AuZnInSe3 [Cm], P1 ordered phase, 57% dissimilar pairs | PBEsol | crystallographic density Dx: 6.715 g/cm^3 | average nearest-neighbor distance: 2.472 Å | lattice parameter along the a axis: 7.204 Å | cell length b: 12.39 Å | unit-cell parameter c: 7.290 Å | cell angle beta (conventional cell): 111.0 degrees
NpSbTe [P4/nmm] | PBEsol | crystallographic density Dx: 10.16 g/cm^3 | average nearest-neighbor distance: 3.069 Å | lattice parameter along the a axis: 4.250 Å | unit-cell parameter c: 8.801 Å | Np-site bond length averaged over the 9 nearest neighbours: 3.166 Å
CoNi2Pd2 [I4/mmm] | r2SCAN | crystallographic density Dx: 10.38 g/cm^3 | average nearest-neighbor distance: 2.510 Å | lattice parameter along the a axis: 2.643 Å | unit-cell parameter c: 17.82 Å | Ni-site bond length averaged over the 12 nearest neighbours: 2.567 Å
Zr8Co4SnSb3 [Cm] | PBEsol | crystallographic density Dx: 7.819 g/cm^3 | average nearest-neighbor distance: 2.609 Å | lattice parameter along the a axis: 11.28 Å | cell length b: 7.458 Å | unit-cell parameter c: 7.966 Å | cell angle beta (conventional cell): 113.3 degrees